α-cristobalite SiO₂(101) at a surface fluorine coverage of 4.9 nm⁻², N atom (bonded to 2 C and Si, and to Si of the surface) of intact adsorbed SiMe3(NMe2), coverage 0.61 per nm² | r2SCAN ΔSCF on r2SCAN+rVV10 geometries (remark: its lab check passed, but had no case like this) | N 1s XPS peak position on a binding-energy scale zeroed at the adsorbate-free surface's vacuum level and calibrated with one measured line 405.80 eV
β-Si₃N₄ (0001) with surface densities of 6.0 nm⁻² for NH₂ and 6.0 nm⁻² for NH, N atom (in C2H9N2Si; bonded to 2 H and Si) of the adsorbed product of the step N-SiH(NMe2)2* + NH3 → N-SiH(NH2)(NMe2)* + HNMe2 (earlier: SiH(NMe2)3 binds at N-H and loses NMe2 as HNMe2), coverage 0.67 per nm² | HSE06 ΔSCF on r2SCAN+rVV10 geometries (remark: its lab check passed, but had no case like this; the product may have lower forms) | N 1s XPS peak position on a binding-energy scale zeroed at the adsorbate-free surface's vacuum level and calibrated with one measured line 402.74 eV | XPS chemical shift of N 1s from the substrate component 2.31 eV